Mn6O (space group P-31m) by r2SCAN -> V/N 10 Å³ per atom
PtSrGe (space group P2_13, No. 198) by r²SCAN+rVV10 -> V/N 24 Å³ per atom